formula	symmetry	case	functional	result
Co2Ti13	P-1	-	DFT (r2SCAN)	DOS near EF (about ±0.4 eV) 1.154 states/eV per atom
BaCF	C2/m	(010) surface plane, 8.7 Å thick film	PBEsol+D3	ionization potential (IP) 3.8 eV